Relaxed structures from a DFT study of interstitial H near the interface of SiO2 on Si(001)

They can include metastable forms and reference structures, such as a clean host or a free molecule. Learned potentials proposed many of the starting structures, and made any amorphous part.

A periodic cell (H13O172Si332, charge -1), relaxed in HSE06:
517
Lattice="12.1738 12.1738 0 -12.1738 12.1738 0 -0.3008 0.1299 29.8115" pbc="T T T"
O 0.971 8.33 0.035
O 0.968 20.504 0.034
O 5.983 6.082 0.132
Si -2.804 11.261 0.14
Si 9.372 11.265 0.131
O 5.983 18.254 0.135
O -8.343 13.555 0.246
O 3.825 13.551 0.256
Si 2.466 8.953 0.419
Si 2.464 21.128 0.41
O -1.741 10.113 0.518
O -1.74 22.289 0.51
Si 4.493 5.56 0.647
Si -9.895 13.099 0.564
Si 2.272 13.098 0.569
Si -4.704 6.624 0.698
Si -0.445 7.686 0.659
Si -5.045 10.571 0.658
Si 7.132 10.572 0.654
Si -6.863 14.097 0.709
Si 5.304 14.091 0.725
Si 4.493 17.732 0.653
Si -4.702 18.793 0.694
Si -0.447 19.859 0.655
Si -0.261 3.913 0.767
Si -0.261 16.088 0.767
Si -2.607 3.295 0.931
Si -2.606 15.471 0.927
O -2.303 12.5 1.03
O 9.871 12.5 1.029
Si -9.841 10.982 1.699
Si 2.331 10.982 1.703
Si 3.524 7.344 1.837
Si 3.523 19.52 1.833
Si -6.05 12.258 1.946
Si -1.259 21.615 1.945
Si 1.125 2.435 1.97
Si -0.069 5.877 2.008
Si -4.963 8.594 1.957
Si 7.214 8.593 1.951
Si -1.258 9.439 1.951
Si 6.124 12.252 1.952
Si 1.123 14.611 1.973
Si -0.069 18.052 2.008
Si -3.755 4.976 2.064
Si -7.345 15.914 2.075
Si 4.829 15.914 2.084
Si -3.754 17.149 2.064
Si -2.511 13.579 2.243
Si 9.665 13.576 2.245
Si 0.525 10.419 3.186
Si -7.993 11.563 3.161
Si 4.18 11.562 3.165
Si 0.525 22.593 3.183
Si 2.929 3.146 3.327
Si 1.772 6.646 3.275
Si -6.847 8.014 3.254
Si 5.331 8.014 3.252
Si 2.926 15.32 3.331
Si 1.772 18.822 3.273
Si -1.92 5.563 3.409
Si -3.129 9.097 3.353
Si 9.045 9.099 3.35
Si -5.53 16.463 3.426
Si 6.646 16.464 3.429
Si -1.921 17.737 3.409
Si -0.584 1.783 3.465
Si -4.365 12.867 3.457
Si 7.809 12.866 3.459
Si -0.586 13.959 3.466
Si 1.131 8.552 4.559
Si -7.42 9.807 4.642
Si 4.755 9.806 4.643
Si -8.625 13.398 4.572
Si 3.549 13.399 4.574
Si 1.13 20.726 4.558
Si -1.294 3.681 4.705
Si 2.369 4.92 4.733
Si -6.181 6.185 4.655
Si 5.994 6.184 4.653
Si -3.73 10.965 4.687
Si 8.444 10.964 4.689
Si -0.046 12.113 4.739
Si -1.295 15.857 4.705
Si 2.367 17.097 4.734
Si -0.047 24.284 4.739
Si -2.519 7.349 4.78
Si -4.969 14.662 4.803
Si 7.206 14.661 4.806
Si -2.519 19.525 4.778
Si 4.203 5.535 6.048
Si -0.648 7.979 6.032
Si 2.933 9.162 5.986
Si -5.579 10.371 6.023
Si 6.594 10.373 6.026
Si -10.392 12.787 6.027
Si 1.782 12.79 6.028
Si -6.843 14.012 6.03
Si 5.331 14.014 6.033
Si 4.201 17.708 6.05
Si -0.648 20.151 6.033
Si 2.932 21.334 5.985
Si -3.106 3.078 6.089
Si 0.523 4.31 6.054
Si -4.374 6.742 6.071
Si -1.911 11.562 6.06
Si 10.261 11.561 6.062
Si -3.108 15.253 6.088
Si 0.522 16.486 6.056
Si -4.374 18.915 6.07
Si 1.14 2.458 7.372
Si -3.747 4.908 7.42
Si -0.074 6.14 7.395
Si 3.567 7.358 7.385
Si -4.971 8.564 7.42
Si 7.202 8.564 7.418
Si -1.295 9.762 7.428
Si -9.819 10.968 7.388
Si 2.356 10.973 7.389
Si -6.191 12.198 7.384
Si 5.982 12.201 7.388
Si -2.506 13.409 7.404
Si 9.664 13.409 7.408
Si 1.141 14.635 7.374
Si -7.399 15.854 7.386
Si 4.772 15.855 7.389
Si -3.746 17.082 7.42
Si -0.075 18.314 7.399
Si 3.564 19.53 7.387
Si -1.296 21.934 7.429
Si -0.683 1.862 8.747
Si 2.953 3.083 8.74
Si 1.749 6.734 8.748
Si -8.005 11.576 8.749
Si -4.355 12.816 8.734
Si 7.815 12.819 8.743
Si -0.683 14.04 8.747
Si 2.951 15.259 8.745
Si -1.905 5.528 8.75
Si -6.789 7.939 8.772
Si 5.385 7.943 8.773
Si -3.132 9.152 8.778
Si 0.528 10.405 8.764
Si 4.166 11.583 8.755
Si -5.577 16.449 8.759
Si 6.597 16.45 8.761
Si -1.907 17.701 8.754
Si 1.749 18.903 8.754
Si -3.135 21.322 8.778
Si 0.527 22.571 8.765
Si -1.282 3.698 10.104
Si 2.365 4.906 10.104
Si -2.541 7.309 10.135
Si 1.118 8.555 10.091
Si -7.397 9.767 10.113
Si 4.778 9.773 10.115
Si -3.74 11.006 10.103
Si 8.43 11.002 10.102
Si -12.256 12.231 10.119
Si -0.079 12.238 10.12
Si -8.62 13.422 10.088
Si 3.55 13.429 10.099
Si -4.946 14.635 10.111
Si 7.218 14.64 10.121
Si -1.281 15.872 10.109
Si 2.364 17.076 10.116
Si -6.192 18.27 10.131
Si 5.981 18.268 10.134
Si -2.544 19.483 10.139
Si 1.113 20.723 10.097
Si 2.941 9.146 11.439
Si -5.57 10.398 11.45
Si -6.79 14.022 11.437
Si 2.941 21.313 11.439
Si -3.119 3.107 11.46
Si 0.563 4.283 11.465
Si 4.158 5.502 11.51
Si -4.363 6.679 11.505
Si -0.701 7.934 11.453
Si 6.601 10.404 11.457
Si -1.919 11.644 11.46
Si 10.253 11.626 11.458
Si -10.434 12.839 11.478
Si 1.733 12.852 11.49
Si 5.371 14.037 11.457
Si -3.12 15.279 11.462
Si 0.559 16.455 11.478
Si 4.162 17.673 11.52
Si -4.368 18.853 11.507
Si -0.705 20.099 11.463
Si -0.04 6.108 12.799
Si 3.523 7.354 12.844
Si -4.993 8.553 12.775
Si 7.175 8.555 12.776
Si -1.346 9.777 12.758
Si -9.854 10.961 12.759
Si 2.324 10.971 12.761
Si -6.187 12.222 12.811
Si 5.986 12.234 12.819
Si -2.492 13.489 12.832
Si 9.672 13.477 12.813
Si -7.384 15.816 12.831
Si -0.05 18.274 12.816
Si 3.519 19.522 12.847
Si -1.35 21.94 12.77
Si 1.18 2.491 12.881
Si -3.737 4.863 12.913
Si 1.168 14.669 12.907
Si 4.774 15.824 12.869
Si -3.738 17.035 12.911
Si -6.808 7.981 14.149
Si -3.191 9.207 14.1
Si 8.974 9.189 14.109
Si 0.492 10.337 14.081
Si -8.04 11.551 14.112
Si 4.131 11.568 14.12
Si -4.359 12.922 14.139
Si 7.817 12.932 14.149
Si 0.498 22.489 14.088
Si -0.682 1.908 14.195
Si -1.822 5.509 14.173
Si 1.729 6.704 14.238
Si 5.362 7.987 14.155
Si -0.694 14.12 14.245
Si -1.835 17.664 14.189
Si 1.729 18.871 14.243
Si -9.131 15.189 14.277
Si 3.008 15.226 14.322
Si -5.618 16.399 14.255
Si 6.566 16.403 14.274
Si -2.462 7.406 15.405
Si -3.808 11.073 15.419
Si 8.36 11.071 15.409
Si -0.107 12.168 15.406
Si -2.464 19.562 15.41
Si -0.104 24.332 15.393
Si -6.211 6.168 15.477
Si 1.048 8.556 15.546
Si -7.41 9.784 15.529
Si 4.76 9.798 15.533
Si -6.203 18.34 15.468
Si -1.252 3.712 15.626
Si 2.498 4.901 15.588
Si -8.591 13.268 15.608
Si 3.579 13.288 15.613
Si 1.043 20.704 15.554
Si -5.054 14.562 15.709
Si 7.137 14.571 15.741
Si -1.255 15.923 15.706
Si 2.418 17.095 15.656
Si -4.237 6.597 16.623
Si -4.235 18.744 16.634
Si 6.435 10.939 16.749
Si -1.895 11.437 16.706
Si 10.28 11.425 16.683
Si -9.349 9.342 16.807
Si 2.822 9.372 16.814
Si -5.739 10.922 16.752
Si -10.404 12.268 16.782
Si 1.768 12.295 16.794
Si -3.292 3.561 16.872
Si 0.687 4.315 16.918
Si -0.931 8.457 16.858
Si -3.332 15.701 16.873
Si -0.927 20.587 16.872
Si 4.302 5.584 16.996
Si -6.646 13.208 16.974
Si 5.521 13.226 16.991
Si 4.28 17.753 16.985
O -3.879 5.073 17.099
Si 0.601 16.671 17.084
O -3.936 17.212 17.118
O -1.421 22.118 17.146
O -1.446 9.951 17.224
O -9.855 10.817 17.291
O 2.306 10.837 17.316
O 0.392 5.761 17.601
H -7.393 16.531 17.697
H 4.778 16.528 17.68
O 0.375 18.112 17.725
O -4.313 7.637 17.876
H -2.143 12.306 17.884
H 10.038 12.287 17.871
O -4.346 19.796 17.874
O 3.071 8.43 18.145
O -5.294 10.153 18.147
O 6.89 10.163 18.133
O 1.077 3.338 18.167
O -10.9 12.934 18.181
O 1.258 12.992 18.167
O 1.056 15.585 18.226
O 3.099 20.608 18.151
O -2.959 3.115 18.414
O -0.84 7.833 18.363
O -3.139 15.131 18.398
O -0.946 20.024 18.363
Si 4.152 7.314 18.636
Si 4.149 19.46 18.63
O -1.591 17.161 18.657
Si -0.477 6.342 18.827
Si -5.145 8.671 18.786
Si 7.035 8.684 18.78
O -6.623 8.052 18.927
O 5.538 8.097 18.933
Si 1.604 2.08 19.029
O -1.813 5.467 18.986
Si 1.571 14.307 19.041
Si -0.708 18.551 19.086
Si -7.555 13.483 19.193
Si 4.593 13.522 19.208
O -8.96 14.339 19.236
O 3.188 14.364 19.251
Si -2.521 16.174 19.5
Si -2.504 4.143 19.589
O -7.854 11.991 19.797
O 4.32 12.024 19.807
O 3.75 6.726 20.121
O 3.762 18.852 20.102
O 0.398 6.338 20.163
O -4.351 8.8 20.184
O 7.828 8.838 20.169
O -6.515 14.242 20.176
O 5.628 14.288 20.195
O 0.575 18.524 20.157
H -1.734 18.854 20.15
O -3.712 16.881 20.326
O 0.795 1.968 20.427
O 0.761 14.134 20.434
O -1.4 3.398 20.463
O -3.754 4.623 20.461
O -1.588 15.383 20.523
H 2.187 10.927 20.634
H -10.043 11.01 20.632
O -6.052 17.921 20.764
O 6.095 17.884 20.82
H 2.443 7.911 21.069
O -3.452 11.09 21.146
O 8.733 11.134 21.139
Si -8.698 11.381 21.065
Si 3.506 11.373 21.072
O 10.594 13.039 21.126
O -4.135 13.58 21.093
O 8.001 13.617 21.087
H 2.472 20.141 21.075
Si -0.628 2.184 21.16
O -1.532 12.908 21.21
Si -0.656 14.284 21.193
Si 4.755 6.357 21.365
Si -4.826 17.113 21.444
Si 4.71 18.508 21.382
Si -4.892 4.903 21.546
Si -4.063 9.65 21.526
Si 8.184 9.66 21.511
Si -5.574 14.185 21.489
Si 6.554 14.181 21.514
Si 0.549 6.959 21.64
O 1.732 8.05 21.701
O -7.959 10.09 21.694
O 4.328 10.128 21.695
Si -3.041 12.545 21.68
Si 9.122 12.601 21.654
Si 0.666 19.062 21.657
O 1.916 20.078 21.852
O -5.368 15.695 22.018
O -0.827 7.673 22.06
O 6.738 15.666 22.122
O -7.116 7.676 22.2
O 5.078 7.692 22.202
O -8.777 12.529 22.206
O 3.358 12.507 22.222
O -0.64 19.855 22.163
O 4.058 5.225 22.28
O -5.456 9.779 22.317
O 4.022 17.384 22.314
O 6.822 9.733 22.372
O -2.859 21.16 22.412
O -3.001 8.961 22.507
O 0.805 5.696 22.617
Si -6.945 9.229 22.593
Si 5.309 9.239 22.604
O 5.864 13.235 22.643
O 0.828 17.77 22.636
O -0.386 2.636 22.694
O -6.276 13.29 22.656
O -0.391 14.787 22.708
O -4.34 17.989 22.72
O -4.383 5.797 22.797
O -2.183 4.548 23.208
Si -1.782 8.218 23.223
Si -7.805 13.324 23.212
Si 4.343 13.298 23.221
O 3.909 14.845 23.19
O -8.263 14.865 23.175
O -2.162 16.738 23.212
Si -1.695 20.401 23.209
O -3.147 12.647 23.296
O 9.058 12.708 23.27
Si -8.263 16.418 23.554
Si 3.896 16.396 23.585
Si -1.14 3.492 23.838
Si -1.149 15.656 23.839
Si -3.18 17.825 23.833
Si -3.193 5.62 23.875
Si 1.103 5.317 24.146
O -2.404 7.005 24.103
O -2.401 19.214 24.069
O -0.917 9.151 24.231
O -7.185 9.402 24.194
O 5.028 9.411 24.199
Si 1.099 17.44 24.173
O 2.496 4.543 24.255
O 2.499 16.672 24.326
O -0.912 21.361 24.261
O -0.866 12.405 24.486
O 11.31 12.391 24.494
Si -2.321 13.091 24.6
Si 9.867 13.101 24.6
O -0.044 4.31 24.698
O -7.918 12.64 24.686
O 4.249 12.62 24.697
O -2.078 14.678 24.729
O -0.05 16.435 24.732
O -7.104 16.699 24.654
O 5.073 16.683 24.669
O -2.03 2.509 24.755
O 1.149 6.669 25.013
O -10.467 11.995 24.975
O 1.703 11.989 24.983
O 1.13 18.805 25.027
O 4.816 7.052 25.165
O -3.766 17.312 25.249
O 4.813 19.214 25.163
O -3.734 5.09 25.293
Si -6.738 8.498 25.464
Si 5.452 8.504 25.473
O -5.114 8.505 25.629
Si -11.938 12.143 25.633
Si 0.228 12.147 25.628
O 7.073 8.494 25.651
Si -0.996 9.367 25.841
Si -9.074 12.276 25.761
Si 3.092 12.272 25.774
Si 4.964 5.605 25.854
O -3.09 12.618 25.918
O 9.065 12.629 25.9
Si 4.968 17.772 25.86
Si -0.986 21.548 25.865
O -2.582 9.408 26.131
O -2.569 21.59 26.171
O -0.24 10.735 26.307
O -0.225 22.916 26.335
Si 1.133 7.367 26.464
O 2.27 8.515 26.507
Si 1.133 19.529 26.462
O 2.271 20.681 26.49
O 0.334 1.302 26.593
O -0.295 8.123 26.625
Si -4.1 9.266 26.644
O 0.328 13.47 26.598
O -0.287 20.296 26.64
O -5.864 5.731 26.737
Si 8.082 9.268 26.661
O -8.858 10.998 26.721
O 3.309 11.001 26.742
O -9.248 13.557 26.746
O 2.92 13.559 26.75
Si -4.396 17.254 26.726
O -5.877 17.893 26.742
Si -4.398 5.067 26.757
O 3.702 5.207 26.762
O -4.701 10.757 26.841
O 7.473 10.759 26.839
O 3.72 17.378 26.788
O -7.359 8.975 26.885
O 4.819 8.982 26.889
Si -8.857 9.474 27.249
Si -3.878 12.101 27.203
Si 8.295 12.104 27.196
O -4.671 15.734 27.192
O 7.476 15.727 27.216
Si 3.323 9.477 27.264
Si -10.597 14.091 27.474
Si 1.571 14.093 27.477
O 1.769 3.538 27.633
O 1.41 6.192 27.564
O 1.767 15.712 27.638
O 1.422 18.369 27.577
Si 2.5 4.995 27.806
O -3.434 5.879 27.781
O -4.877 13.223 27.772
O 7.291 13.217 27.776
Si 2.504 17.166 27.816
O -3.436 18.071 27.75
O -4.011 8.468 28.044
O -4.018 20.655 28.069
O -2.844 11.732 28.388
O 9.334 11.742 28.38
Si -4.868 14.704 28.413
Si 7.297 14.691 28.431
Si -3.434 7.154 28.81
O -9.175 9.386 28.838
Si -3.434 19.326 28.805
O 3.01 9.381 28.852
O -10.879 13.386 28.905
O 1.29 13.386 28.91
H -0.167 4.277 29.168
H -6.134 10.485 29.229
H 6.039 10.492 29.226
H -0.165 16.452 29.168
O 3.177 5.174 29.269
O -6.264 14.782 29.251
O 5.904 14.768 29.267
O 3.174 17.335 29.284
O -1.911 19.598 29.348
O -1.91 7.432 29.351
O -3.609 14.997 29.375
O 8.561 14.986 29.384
